Calculated properties

a mean-field microkinetic model on optB88-vdW//rev-vdW-DF2 (worse than guessing on published processes) run on thermal atomic layer deposition of Co on Co(0001) using CoCl2, NH3 and H2, pulsed in that order, doses: 10 Pa for 2 s then 100 Pa for 10 s then 100 Pa for 10 s, with 5 s purges (remark: this model missed its lab check; growth may be false or begin too cold, as the functionals may put it too far downhill; unlimited, CVD-like growth from an endless supply of gas) finished: net Co growth per cycle (400 °C) = 2.6 atoms/nm²
rev-vdW-DF2 run on bare (101) surface of anatase TiO2, ordered monolayer of the thiol C12H23F3S (R-SH → RS* + H*, R = 12,12,12-trifluorododecyl, H* on a surface anion) (remark: not checked against measurements; a small difference, which magnifies errors; at one density or more, protons moved, so the layer isn't quite the equation's product) finished: reaction energy per added molecule (on going from 2.58 to 3.45 per nm², negative if favourable) = -1.4 eV, reaction energy per added molecule (on going from 3.45 to 3.88 per nm², negative if favourable) = -1.6 eV